Simulation summary

When a surface Ta atom (bonded to 5 N, and to Cl of the adsorbate; 0.6 Å below the adsorbate-free surface's top heavy atom; one of 3 alike) beside intact adsorbed SiHCl3 on adsorbate-free cubic-phase TaN(100) with structural distortion (coverage 0.65 per nm²) is calculated with r2SCAN+rVV10 (remark: the thin slab distorts; the surface is metastable, as it has a lower form; partly dissociated, with a bond stretched by over 18%; at best metastable, as a reacted form is lower), the d_min(Ta–N) is 2.17 Å, the longest Ta–N bond is 2.29 Å and the substrate–adsorbate bond distance d(Ta–Cl) is 2.52 Å.